cubic BAs in F-43m, interstitial Pt | r²SCAN with HSE06 band edges (remark: a lower state may be missing) | 0–0 transition energy for electron capture starting from charge state +1: 1.48 eV
H2O2 adsorbed on fluorinated anatase TiO2(101), with 5.2 terminal F and 5.2 bridging F per nm², coverage 0.86 per nm², intact | r²SCAN+rVV10 | shortest O-Ti bond length between adsorbate and surface: 2.28 Å | shortest O-H···F hydrogen bond length, from adsorbate H to acceptor F: 1.86 Å | largest-magnitude change in O-O bond length on adsorption (signed): -0.013 Å | largest change in oxygen-hydrogen bond length on adsorption: 0.012 Å
substitutional Cu on the Co site at the Σ3 (112)[1-10] symmetric tilt grain boundary in CoSi$_2$ (fluorite structure), one solute atom per 1.04 nm² | GGA-PBEsol (remark: not checked against measurements) | segregation energy at the most stable site, relative to a substitutional site in bulk CoSi$_2$ (negative = favorable segregation): -0.22 eV
zircon (ZrSiO$_4$), substitutional N impurity at the O site, charge +3, spin 1, about C1 symmetry, nucleus: Si with 4 O at 1.58 to 1.77 Å, 2.41 Å from the atom with the most spin | HSE (remark: this charge is never the stable one; a lower, rearranged state exists; the isotropic part lacks core polarization) | ²⁹Si HFC A$_{xx}$ (principal value of smallest magnitude): -18.7 MHz | middle principal silicon-29 HFC value by magnitude: -19.0 MHz | largest-magnitude principal component of A(²⁹Si): -26.0 MHz
bond-breaking step SiH(CH$_3$)$_3$* → Si(CH$_3$)$_3$* + H* on chlorine-precovered iridium (111), 7.8 Cl nm⁻², 1.03 nm² cell | harmonic transition-state theory on r²SCAN+rVV10//rev-vdW-DF2 (remark: the same calculation in rev-vdW-DF2 missed its lab check on clean surfaces' barriers; the search may have missed a lower arrangement of the layer; may be too fast, as any rise to the separated fragments isn't counted) | log10 k$_{fwd}$ (s⁻¹) at 200 °C: 7.5 | log10 k$_{fwd}$ (s⁻¹) at 300 °C: 8.0 | log10 k$_{fwd}$ (s⁻¹) at 400 °C: 8.3
amorphous oxide of In and Zn in the atomic ratio 1:1, Zn atom (bonded to 4 O; 2.87 Å from the defect) at interstitial H (charge -1; as H on metal; nearest metals Zn at 1.7 Å, In at 1.9 Å, Zn at 2.9 Å, Zn at 3.3 Å and Zn at 3.4 Å) | HSE06 on r²SCAN geometries (remark: such values missed their lab check; a learned potential made the glass; usually not the lowest form at this charge; includes a lasting rearrangement of the glass) | ⁶⁷Zn NMR quadrupolar coupling parameter C_Q: -20.3 MHz
amorphous In-Zn oxide (In:Zn = 1:5), O atom (bonded to 4 Zn; 2.93 Å from the defect) at an O vacancy (charge +2; the missing O was bonded to 4 Zn; nearest metals Zn at 1.9 Å, Zn at 1.9 Å, Zn at 2.1 Å, Zn at 2.3 Å and Zn at 3.4 Å) | LAK on r²SCAN geometries (remark: such values missed their lab check; a learned potential made the glass; includes a lasting rearrangement of the glass) | ¹⁷O C_Q: 1.36 MHz
amorphous oxide of In and Ga in the atomic ratio 2:1, O atom (bonded to 2 In and 1 Ga; 2.98 Å from the defect) at interstitial H (charge -1; as H on metal; nearest metals In at 1.9 Å, In at 1.9 Å, Ga at 2.3 Å, In at 3.2 Å and Ga at 3.3 Å) | r²SCAN (remark: not checked against measurements; a learned potential made the glass; usually not the lowest form at this charge; without the cell's charged background, about 0.2 eV higher per unit of positive charge; with the core hole its sign may differ) | initial-state O 1s core-level binding energy shift relative to the O average in the defect-free film: 0.18 eV | initial-state O 1s core-level binding energy shift relative to the same atom in the defect-free structure: 0.12 eV